Simulation summary

Compound & Case & Method & Remark & Quadrupole coupling C_Q of ¹⁷O [MHz] \\
\hline
amorphous InGaZnO4 of low density (4.75 g/cm³) & O atom (bonded to 1 Ga and 2 Zn at 1.81 to 1.92 Å), defect-free, quenched sample 5 & LAK on r2SCAN geometries & such values missed their lab check; a learned potential made the glass & 5.60 \\